{"formula": "MgIn2GeN4", "sg": "I-4", "xc": "PBEsol", "V/N [A^3/atom]": 13.5}
{"formula": "HfSiC2", "sg": "P-4m2", "case": "(001) in-plane biaxial strain of -0.75%", "xc": "PBEsol", "V/N [A^3/atom]": 12.8}
{"formula": "SrBaF4", "sg": "P4/mmm", "xc": "PBEsol", "V/N [A^3/atom]": 17.6}
{"formula": "δ-Al3Pd2", "xc": "PET-OMat-S (machine-learned potential)", "V/N [A^3/atom]": 16.3}